Task: estimate the rVV10 result for ZrTe2 (P-3m1) (at the lattice parameters of IrTe2).
Answer: ⟨d_NN⟩ 2.830 Å and average of the 6 shortest interatomic distances from the Zr site 2.830 Å

Task: estimate the DFT (PBE) result for SnZr2NbO8 (P-4m2).
Answer: cell volume per atom 12 Å³/atom

Task: estimate the GW (G₀W₀@PBEsol) result for α-PbCsI3.
Answer: calculated smallest valence-to-conduction band gap at the same k-point 2.216 eV

Q: What does PET-MAD-S 1.6+D3(BJ) (machine-learned potential) give for ordered Ga0.5Al0.5N (P3m1) (ε_biax = +1.6% in the (0001) plane)?
A: The strain energy is 7.416 meV per atom and the mean biaxial stress (tension positive) is 6.706 GPa.

Q: What does rev-vdW-DF2 give for TiWSeTe3 (P3m1) (under an applied pressure of 3 GPa)?
A: The relative change in volume ΔV/V_0 is -7.049 %.

Task: estimate the PET-OMat-S (machine-learned potential) result for ordered Ta0.5Nb0.5Ru (P4/mmm) (ε_biax = +0.8% in the (001) plane).
Answer: strain energy 1.911 meV per atom and mean biaxial stress (tension positive) 2.347 GPa

Task: estimate the PET-MAD-S 1.6 (machine-learned potential) result for ordered Sn0.25Si0.25Ge0.5 (P-4m2) (uniaxial strain ∥ [001]: +3.6%, transverse dimensions constant).
Answer: softest optical mode frequency at q = 0 (negative if unstable) 50.90 cm⁻¹

Task: estimate the DFT (r2SCAN) result for NaLiCu2Se2 (P4mm) (+3% uniaxial strain along [001], other dimensions held).
Answer: calculated band-gap energy 0.8 eV

Task: estimate the DFT (PBEsol) result for CsCl-type RuSi (Pm-3m) (remark: without LO-TO splitting).
Answer: top zone-centre optical mode 240 cm⁻¹

Task: estimate the rSCAN result for Cu3NbTi2 (P3m1) (under an applied pressure of 15 GPa) (remark: doubtful: the k-mesh, or the interpolation on it, may be too coarse).
Answer: density of states within about 0.2 eV of the Fermi energy 0.904 states/eV per atom

Q: What does DFT (PBEsol) give for Cr3Mn3Zn2C2 (P-4m2) (remark: doubtful)?
A: The cell volume per atom is 11 Å³/atom.

Q: What does HSE06@PBE give for ordered Al0.25Ga0.75P (P-43m) (ε_biax = +3% in the (001) plane)?
A: The calculated band-gap energy is 1.8 eV.

Q: What does DFT (PBEsol) give for Ni2CoRuSi8 (Cm) (uniaxial strain ∥ [100]: +1%)?
A: The maximum distance from Co to its first-shell neighbors is 2.337 Å and the average transverse strain is -0.278 %.

Task: estimate the DFT (LDA) result for AuAg7InGa (Pm).
Answer: density of states within about 0.2 eV of the Fermi energy 0.272 states/eV per atom

Task: estimate the PET-OMat-S (machine-learned potential) result for Hg7S6Se (Imm2).
Answer: formation energy per atom -0.1 eV atom⁻¹

Q: What does DFT (PBE) give for BaCaMn2O6 (P4/mmm) (remark: not the ground state)?
A: The highest spin magnetic moment among all atomic sites is 2.677 Bohr magnetons.

Q: What does HSE03 give for rock-salt LiBr (Fm-3m)?
A: The calculated smallest valence-to-conduction band gap at the same k-point is 5.973 eV.
In the lab, LiBr (Fm-3m) shows a band gap of 7.6 eV (NaCl structure).

Q: What does hybrid DFT (HSE06) give for CdO (P42/mnm)?
A: The calculated band-gap energy is 1.1 eV.
When CdO (Fm-3m) is measured, the optical gap is 2.29 eV (polycrystal, direct, Burstein-shifted, electron concentration 0.9 to 1.6e20 cm-3, photocurrent quantum yield spectra).

Task: estimate the DFT (PBE) result for wurtzite SiC (input structure: wurtzite (B4)) (remark: doubtful: it includes the strain energy of another functional's geometry).
Answer: formation energy per atom -0.3 eV atom⁻¹
Measurements on SiC (phase not stated) find a formation enthalpy of -15 kcal/mol (298 K).

Task: estimate the DFT (PBEsol) result for Ge3SiO8 (C2/m) (-2.4% uniaxial strain along [100]).
Answer: unit-cell parameter a 8.500 Å, b-axis length 5.685 Å, lattice parameter c 4.420 Å, volumetric mass density 5.814 g/cm3, ⟨d_NN⟩ 1.822 Å and minimum first-shell distance around Si 1.784 Å

Q: What does DFT (PBEsol) give for GaYS2H2 (Pmm2)?
A: The cell volume per atom is 14 Å³/atom.

Task: estimate the DFT (r2SCAN) result for a nanosheet of TiO2.
Answer: valence band maximum below the vacuum level 8.7 eV

Q: What does DFT (PBE) give for B2 CoTi (remark: doubtful)?
A: The degree of spin polarisation around E_F is 36.29 %.

Task: estimate the DFT (LDA) result for Ag3Zn3InSn (Pm).
Answer: density of states within about 0.2 eV of the Fermi energy 0.336 states/eV per atom

Task: estimate the DFT (PBE) result for GeSi5 (P31m).
Answer: formation energy per atom 0.0 eV atom⁻¹

Q: What does AM05 give for GaCuBTe4 (I-4) (uniaxial strain ∥ [001]: -2%)?
A: The density of states within about 0.2 eV of the Fermi energy is 0.398 states/eV per atom, the strain energy is 1.533 meV per atom and the longitudinal stress in uniaxial tension (+) or compression (−) is -0.785 GPa.

Q: What does PET-OMat-S+D3(BJ) (machine-learned potential) give for ordered In0.5Ga0.5Sb (P3m1) (remark: without LO-TO splitting)?
A: The top zone-centre optical mode is 200 cm⁻¹.

Q: What does vdW-DF-cx give for NbGeCSi (P3m1) (remark: doubtful: it includes the strain energy of another functional's geometry)?
A: The formation energy per atom is 0.2 eV atom⁻¹.

Task: estimate the DFT (LDA) result for Ba2F2ClI (P4mm) (uniaxial strain ∥ [110]: +0.5%).
Answer: calculated smallest valence-to-conduction band gap at the same k-point 4.569 eV

Q: What does HSE06@PBE give for HgPt3O6 (Cmmm)?
A: The calculated band-gap energy is 1.0 eV.

Task: estimate the DFT (PBEsol) result for rock-salt VC (Fm-3m) (at 10 GPa).
Answer: unit-cell parameter a 4.076 Å, volumetric mass density 6.173 g/cm3, ⟨d_NN⟩ 2.038 Å, minimum first-shell distance around C 2.038 Å, maximum distance from C to its first-shell neighbors 2.038 Å and relative change in volume ΔV/V_0 -2.855 %
When VC (Fm-3m) at ambient pressure is measured, the density is 5.8 g/cm³. When VC (NaCl type, Fm-3m) at ambient pressure is measured, a = 4.18 Å.

Q: What does DFT (PBE) give for Ba3Mg2Bi3 (P-4m2) (on the lattice of Ba3La2Bi3)?
A: The ⟨d_NN⟩ is 3.498 Å and the mean radius of the first coordination shell around the magnesium site is 3.416 Å.